DFT results

compound & system & theory & Wiberg bond order from Ru to the ligand's phenolic O & Wiberg bond order from Ru to the ligand's phenolic OH & Ru–O_w Wiberg bond index (min) & largest Ru–water Wiberg bond order \\
\hline
dication [Ru(C6H5O2)(H2O)4]²⁺ in water & octahedral, doublet, ligand bound by 1 phenolic O and 1 phenolic OH, protonated at coordinated phenolic O; ligand, in any protonation state: catecholate & ωB97M-V/SMD//B3LYP-D4 with no outer waters & 0.72 & 0.31 & 0.30 & 0.37 \\